Q: What does ωB97M-V//r2SCAN+rVV10 give for the reaction O-H* + O-HfBr3* → (O)2HfBr2* + HBr (later ligand exchange; following O-H* + HfBr4 → O-HfBr3* + HBr; the grafted Hf is bonded to two O and one OH of the surface) on hydroxylated monoclinic HfO2(-111), with 2.3 terminal OH and 2.3 bridging OH per nm² (1.31 nm² cell) (remark: r2SCAN+rVV10 missed its lab check on barriers; a lower path may exist; other bonds change too; the path ends above the lowest product, and the step's own rise may be far lower; the saddle may be that of another motion)?
A: The energetic span δE, max(E_j − E_i) with state j after state i, desorption included is 2.68 eV.